{"compound": "Au₂YSi₂", "space_group": "I4/mmm", "method": "GAM", "density of states within about 0.2 eV of the Fermi level [states/eV per atom]": 0.211}